DFT results

indium gallium oxide (amorphous, 1 In per 5 Ga), O atom (bonded to 1 In and 2 Ga at 1.78 to 2.11 Å), no defects, quench #3 / HSE06 on r2SCAN geometries (remark: such values missed their lab check; a learned potential made the glass) / oxygen-17 quadrupolar coupling C_Q: 5.90 MHz
indium gallium oxide (amorphous, 1 In per 2 Ga), O atom (bonded to 1 In and 2 Ga at 1.81 to 2.14 Å), no defects, quench #6 / DFT (r2SCAN) (remark: such values missed their lab check; a learned potential made the glass) / oxygen-17 quadrupolar coupling C_Q: 5.17 MHz / EFG asymmetry parameter η: 0.36
amorphous InGaZnO_x (In/Ga/Zn molar ratio 3/1/2), O atom (bonded to 1 In and 2 Ga; 2.83 Å from the defect) at an O vacancy with one H 2.8 Å away (charge -1; as H on metal; the missing O was bonded to 2 In, 1 Ga and 1 Zn; the metals nearest to the vacant site are In at 1.5 Å, In at 2.1 Å, Zn at 2.2 Å, Ga at 2.2 Å and Ga at 3.4 Å) / LAK on r2SCAN geometries (remark: such values missed their lab check; a learned potential made the glass; metals trap two of the electrons, and in HSE06 such forms are almost never as stable as charge +1) / oxygen-17 quadrupolar coupling C_Q: 3.73 MHz
indium gallium oxide (amorphous, 1 In per 1 Ga), O atom (bonded to 3 Ga; 3.94 Å from the defect) at an O vacancy (charge +2; the missing O was bonded to 1 In and 2 Ga; nearest metals Ga at 2.1 Å, In at 2.3 Å, Ga at 2.4 Å, Ga at 3.0 Å and In at 3.5 Å) / DFT (r2SCAN) (remark: such values missed their lab check; a learned potential made the glass) / oxygen-17 quadrupolar coupling C_Q: 4.50 MHz / EFG asymmetry parameter η: 0.34
amorphous phase of InGaZnO4 (3 K/ps quench), O atom (bonded to 1 In, 1 Ga and 1 Zn; 3.75 Å from the defect) at interstitial H (charge +1; as a hydroxyl; nearest metals Zn at 2.3 Å, Zn at 2.4 Å, Zn at 2.5 Å, Ga at 2.6 Å and In at 2.9 Å) / HSE06 on r2SCAN geometries (remark: such values missed their lab check; a learned potential made the glass; includes a lasting rearrangement of the glass) / oxygen-17 quadrupolar coupling C_Q: 5.53 MHz
amorphous InGaZnO_x (In/Ga/Zn molar ratio 10/1/1), O atom (bonded to 3 In; to 4 In without the defect; 2.38 Å from the defect) at an O vacancy (charge +2; the missing O was bonded to 4 In; nearest metals In at 2.1 Å, In at 2.2 Å, In at 2.5 Å, In at 2.6 Å and Zn at 3.4 Å) / HSE06 on r2SCAN geometries (remark: such values missed their lab check; a learned potential made the glass) / oxygen-17 quadrupolar coupling C_Q: 5.28 MHz
indium zinc oxide (amorphous, 5 In per 1 Zn), O atom (bonded to 3 In; 2.88 Å from the defect) at interstitial H (charge +1; as a hydroxyl; nearest metals In at 2.5 Å, In at 2.6 Å, In at 2.7 Å, In at 2.8 Å and Zn at 2.9 Å) / HSE06 on r2SCAN geometries (remark: such values missed their lab check; a learned potential made the glass) / oxygen-17 quadrupolar coupling C_Q: 5.25 MHz
amorphous In-Ga-Zn oxide (In:Ga:Zn = 2:3:1), O atom (bonded to 2 Ga and 1 Zn at 1.84 to 1.99 Å), defect-free, quenched sample 7 / DFT (r2SCAN) (remark: such values missed their lab check; a learned potential made the glass) / oxygen-17 quadrupolar coupling C_Q: 4.13 MHz / EFG asymmetry parameter η: 0.88
amorphous In-Zn oxide (In:Zn = 1:2), O atom (bonded to 1 In and 3 Zn at 1.95 to 2.51 Å), defect-free, quenched sample 6 / HSE06 on r2SCAN geometries (remark: such values missed their lab check; a learned potential made the glass) / oxygen-17 quadrupolar coupling C_Q: 4.81 MHz
amorphous In-Zn oxide (In:Zn = 1:3), O atom (bonded to 1 In and 3 Zn; 3.05 Å from the defect) at an O vacancy (charge 0; the missing O was bonded to 2 In and 1 Zn; nearest metals In at 2.0 Å, In at 2.1 Å, Zn at 2.6 Å, Zn at 2.8 Å and Zn at 3.4 Å) / LAK on r2SCAN geometries (remark: such values missed their lab check; a learned potential made the glass; it may ionize in a larger cell; the sign means little, as η is near 1) / oxygen-17 quadrupolar coupling C_Q: 1.68 MHz
amorphous InGaZnO_x (In/Ga/Zn molar ratio 3/2/1), O atom (bonded to 2 In and 2 Ga; 3.90 Å from the defect) at an O vacancy holding one H (charge -1; as H on metal; the missing O was bonded to 1 In, 1 Ga and 1 Zn; nearest metals In at 1.9 Å, Ga at 2.0 Å, Zn at 2.4 Å, In at 2.5 Å and Ga at 3.0 Å) / HSE06 on r2SCAN geometries (remark: such values missed their lab check; a learned potential made the glass; it may ionize in a larger cell; metals trap two of the electrons, and in HSE06 such forms are almost never as stable as charge +1; includes a lasting rearrangement of the glass) / oxygen-17 quadrupolar coupling C_Q: -3.12 MHz
amorphous In-Ga-Zn oxide (In:Ga:Zn = 4:1:1), O atom (bonded to 2 In, 1 Ga and 1 Zn; 3.23 Å from the defect) at an O vacancy (charge 0; the missing O was bonded to 2 In and 1 Ga; nearest metals In at 1.3 Å, In at 1.9 Å, Ga at 2.6 Å, Zn at 3.1 Å and In at 3.9 Å) / LAK on r2SCAN geometries (remark: such values missed their lab check; a learned potential made the glass) / oxygen-17 quadrupolar coupling C_Q: 2.64 MHz